Calculations on C8H24Cl2N2O (C2/c) with r2SCAN+rVV10 yield a heat of formation of -0.4 eV per atom.
Calculations on Ce3Th2PaN6 (C2/m, no. 12) with DFT-r2SCAN yield a heat of formation of -1.8 eV per atom.
Calculations on Ca8InAl2 (Immm, no. 71) with DFT-r2SCAN yield a heat of formation of -0.2 eV per atom.
With DFT-r2SCAN, we obtain for Ho2CuGe6 (Amm2, no. 38) a heat of formation of -0.4 eV per atom.
With r2SCAN+rVV10, we obtain for Cs4SrSn3Se9 (R3, no. 146) a heat of formation of -1.2 eV per atom.
With DFT-r2SCAN, we obtain for La2Ag4Zn3Ga (P-4m2, no. 115) a heat of formation of -0.3 eV per atom.
With DFT-r2SCAN, we obtain for CsBeH3 (C2/m, no. 12) a heat of formation of -0.3 eV per atom.
Calculations on Ca3YGa4 (P4/mmm, no. 123) with DFT-r2SCAN yield a heat of formation of -0.5 eV per atom.
Calculations on ScAg3Au12 (P4/mmm) with DFT-r2SCAN yield a heat of formation of -0.2 eV per atom.
With r2SCAN+rVV10, we obtain for PdSe2Cl6 (C2/c, no. 15) a heat of formation of -0.5 eV per atom.
With DFT-r2SCAN, we obtain for Y2MnNiAl4 (Amm2, no. 38) a heat of formation of -0.5 eV per atom.
With DFT-r2SCAN, we obtain for Y2Ni2Au (P4/mbm, no. 127) a heat of formation of -0.5 eV per atom.
Calculations on CuMnSbS4 (Imma) with DFT-r2SCAN yield a heat of formation of -0.5 eV per atom.
With DFT-r2SCAN, we obtain for Mg5Ga6 (Cmmm, no. 65) a heat of formation of -0.1 eV per atom.
Calculations on HfTi2NiPd3As4 (Pm, no. 6) with DFT-r2SCAN yield a heat of formation of -0.8 eV per atom.
Calculations on full-Heusler Na2TlSb with r2SCAN+rVV10 yield a heat of formation of -0.4 eV per atom.